r2SCAN+rVV10 predicts that TlInThCl6 (space group P-31c) has an electric field gradient (EFG) Vzz at thallium nuclei of 6.13 ×10²¹ V/m², a (Vxx − Vyy)/Vzz at the Tl site of 0.00, an electric field gradient (EFG) Vzz at indium nuclei of 2.03 ×10²¹ V/m², a (Vxx − Vyy)/Vzz at the In site of 0.00, a size of the In NMR quadrupolar coupling CQ of 37.9 MHz and a frequency of the uppermost In NQR line of 6.31 MHz.